First-principles data

According to LAK on r2SCAN geometries, the O atom (of those within 4 Å) whose 1s level changes most at interstitial H (charge -1) in a-InGaZnO (In:Ga:Zn = 3:1:2) (remark: such values missed their lab check; a learned potential made the glass; some sites aren't minima in HSE06; some sites include a lasting rearrangement of the glass; most sites probably have a lower form) has a mean absolute nuclear quadrupole coupling constant C_Q of oxygen-17 across 28 sites of 3.62 MHz, a smallest absolute ¹⁷O NQCC (C_Q) of 28 oxygen sites of 1.43 MHz, a highest absolute value of C_Q(¹⁷O) across 28 sites of 5.98 MHz and a SD (1σ) of abs(C_Q) for ¹⁷O over 28 sites of 1.09 MHz.